DFT results

rhombohedral Si4GeSn3 [R3m]; PET-OMAD-S (machine-learned potential); average volume per atom: 25.2 Å^3/atom